Calculated properties

* cubic C (Fd-3m), Ge_C-V_C associate, charge -1, spin 1/2, about C2h symmetry, nucleus: C with 4 C at 1.53 to 1.56 Å, 1.53 Å from the atom with the most spin, mean of 4 alike: PBEsol on HSE06 geometries (remark: not a gapped ground state in this method) ¹³C isotropic hyperfine parameter a_iso -4.57 MHz, ¹³C anisotropic hyperfine parameter b (A∥ = a + 2b) 0.54 MHz, net spin within the atom's Voronoi cell 0.001 electrons